formula, symmetry, case, theory, result
tetragonal FePt4(100) slab, I4/m, 9.2 Å thick film, GGA-PBEsol, total magnetic moment per atom 0.80 μB/atom
MoSe8Ti2Zr, -, "substitutional S impurity at the Se site (S_Se) (next to 1 Mo and 2 Ti) in a sheet, substitution level 1/16", HSE, work function Φ 5.71 eV
monoclinic Ge4MoNb(100) slab, C2/m, 12.5 Å thick film, SCAN+rVV10, calculated band-gap energy 0.00 eV
ScCuOS, P4/nmm, "(101) surface, 13.2 Å film", HISS, E_vac − E_VBM 5.40 eV
trigonal C3Cr2Nb2Si, P3m1, -, PET-OMat-S (machine-learned potential), G_Hill 111.3 GPa; E_VRH 283.7 GPa; elastic constant C11 338.6 GPa; elastic constant C12 127.2 GPa; elastic constant C13 156.3 GPa; elastic constant C33 328.2 GPa
tetragonal GaNi2V(100) slab, I4/mmm, 7.8 Å thick film, GGA-PBEsol, work function Φ 4.65 eV
orthorhombic AlCdPt4Zn2, Amm2, -, r²SCAN, average distance d_avg from Cd to the 12 nearest atoms 2.786 Å
Pt2PdAl, Fmmm, "Ge substituting for Al, 1 in 8", r²SCAN, density of states within about 0.4 eV of the Fermi energy 0.507 states/eV per atom